DFT results

Crystal	Symmetry	System	Method	True stress in compression at 12% strain [GPa]	True stress in compression at 14% strain [GPa]	True stress in compression at 16% strain [GPa]	True stress in compression at 18% strain [GPa]
InAs	F-43m	in compression along [111], other stresses relaxed	r2SCAN	10.4	11.6	12.6	13.7